DFT results

PBEsol ΔSCF on r²SCAN geometries gives a Ti–Mg defect pair (Ti_Hf–Mg_Hf) in baddeleyite-type hafnium dioxide (charge 0, atom: Mg with 7 O at 2.03 to 2.40 Å, part of the defect) (remark: such values missed their lab check, which had only other elements; the frozen core may make Mg's shifts 10 to 20% too large) a Mg 2p core-level shift with respect to Mg_Hf in the -2 charge state of 0.54 eV.